First-principles data

* B2H6 adsorbed on Ge(100)-(2×1), with one H on each dimer atom, coverage 0.78 per nm², intact: r²SCAN+rVV10 closest nonbonded contact between adsorbate B and surface H 2.89 Å, largest adsorption-induced change in B-H bond length 0.004 Å